DFT results

Formula & Space group & Method & Formation energy [eV/atom] \\
\hline
lithium magnesium rhodium hydride LiMgRhH$_6$ & F$\bar{4}$3m & DFT (r2SCAN) & -0.4 \\